Calculated properties

MACE-MPA-0 (machine-learned potential) gives the (100) surface of Ca2Pd2Bi (C2/c) (14.6 Å film) a surface energy of 0.7 J/m2.
DFT-HSE06 predicts that a (101) slab of tetragonal V5MoMn4 intermetallic (P4/mmm, tetragonal) (11.3 Å film) (remark: doubtful: it includes the strain energy of another functional's geometry) has a surface energy of 3.7 J/m2.
DFT-HSE06 gives the (100) surface of LaNiGeN (P4/nmm) (5.7 Å film) (remark: doubtful: it includes the strain energy of another functional's geometry) a surface energy of 1.4 J/m2.
DFT-r2SCAN gives a (001) slab of cubic BaIr2 intermetallic (P4_332, cubic) (10.0 Å film) a surface energy of 1.4 J/m2.
r2SCAN+rVV10 gives a (100) slab of orthorhombic lutetium scandium oxide (LuScO3) (Pnma, orthorhombic) (8.4 Å film) a surface energy of 1.7 J/m2.
DFT-HSE06 predicts that a (110) slab of tetragonal TiRh5Ga4 intermetallic (P4/mmm, tetragonal) (8.3 Å film) (remark: doubtful: it includes the strain energy of another functional's geometry) has a surface energy of 1.6 J/m2.
DFT-PBEsol predicts that a (100) slab of tetragonal LaAg3Al intermetallic (I4mm, tetragonal) (6.4 Å film) has a surface energy of 1.1 J/m2.
DFT-HSE06 predicts that the (10-10) surface of Ti6Bi2P (P-62m) (12.5 Å film) (remark: doubtful: it includes the strain energy of another functional's geometry) has a surface energy of 1.2 J/m2.
TM predicts that a (110) slab of cubic PdAgZn2 intermetallic (Fm-3m, cubic) (6.5 Å film) (remark: doubtful: it includes the strain energy of another functional's geometry) has a surface energy of 1.4 J/m2.
DFT-HSE06 predicts that the (010) surface of HfAs (Cmcm) (9.7 Å film) (remark: doubtful: it includes the strain energy of another functional's geometry) has a surface energy of 1.2 J/m2.
MACE-MPA-0 (machine-learned potential) gives the (110) surface of La3AgO6 (P2/m) (12.7 Å film) a surface energy of 0.6 J/m2.
DFT-r2SCAN gives an orthorhombic Ga5N2P3(100) slab (Imm2, orthorhombic) (5.4 Å film) a surface energy of 0.9 J/m2.
DFT-r2SCAN predicts that the (001) surface of Ni8Sn2Sb (Immm) (5.5 Å film) has a surface energy of 1.9 J/m2.
DFT-HSE06 predicts that a (101) slab of tetragonal Ru2CoAl3 intermetallic (P4/mmm, tetragonal) (11.1 Å film) (remark: doubtful: it includes the strain energy of another functional's geometry) has a surface energy of 2.8 J/m2.
DFT-HSE06 predicts that a NbLuSr2O6 double perovskite(010) slab (8.7 Å film) has a surface energy of 1.2 J/m2.
DFT-PBEsol gives the (10-10) surface of IrCo4Pt (P-3m1) (11.3 Å film) a surface energy of 2.6 J/m2.
r2SCAN+SOC predicts that the (010) surface of Sc2Ru3Al (Cmmm) (19.7 Å film) has a surface energy of 2.0 J/m2.
PET-OMat-S (machine-learned potential) predicts that a (110) slab of tetragonal Fe5Pt4Pd intermetallic (P4/mmm, tetragonal) (7.6 Å film) has a surface energy of 2.1 J/m2.
DFT-r2SCAN predicts that a (100) slab of tetragonal Co6Pd intermetallic (I4/mmm, tetragonal) (3.8 Å film) has a surface energy of 2.4 J/m2.
DFT-HSE06 predicts that a monoclinic Al3In2P2As3(100) slab (C2, monoclinic) (9.1 Å film) has a surface energy of 1.0 J/m2.
DFT-PBEsol gives the (110) surface of ScZrIrAg (F-43m) (9.3 Å film) a surface energy of 1.4 J/m2.
SevenNet-0 (machine-learned potential) gives a (110) slab of monoclinic Au5In intermetallic (P2/m, monoclinic) (11.4 Å film) (remark: doubtful: the cells may differ in a second way, such as a distortion that only some of them made, so their differences needn't come from the stated change) a surface energy of 0.5 J/m2.
optPBE-vdW gives an orthorhombic Sc2SbSe(100) slab (Pnma, orthorhombic) (16.9 Å film) (remark: doubtful: it includes the strain energy of another functional's geometry) a surface energy of 1.2 J/m2.
DFT-PBEsol gives a (010) slab of monoclinic Ag3Zn3Al2 intermetallic (C2/m, monoclinic) (6.9 Å film) a surface energy of 0.9 J/m2.